{"compound": "amorphous InGaZnO_x (In/Ga/Zn molar ratio 4/2/3)", "system": "O atom (bonded to 1 In, 1 Ga and 1 Zn; 3.58 Å from the defect) at an O vacancy holding one H (charge -1; as H on metal; the missing O was bonded to 2 In and 2 Zn; nearest metals In at 1.7 Å, In at 2.1 Å, Zn at 2.3 Å, Zn at 2.3 Å and In at 3.2 Å)", "method": "LAK on r2SCAN geometries", "remark": "such values missed their lab check; a learned potential made the glass; metals trap two of the electrons, and in HSE06 such forms are almost never as stable as charge +1", "¹⁷O QCC (C_Q) [MHz]": 4.59}
{"compound": "Cu impurity in a Σ5(001) twist boundary of FCC Ir", "system": "sitting substitutionally on Ir positions, solute excess counted as 1.35 solute atoms per nm²", "method": "r2SCAN", "nearest-neighbor Cu-Ir distance (shortest) [Å]": 2.76, "Q_Bader of solute Cu [e]": 0.40, "normal expansion relative to the clean grain boundary [Å]": -0.01}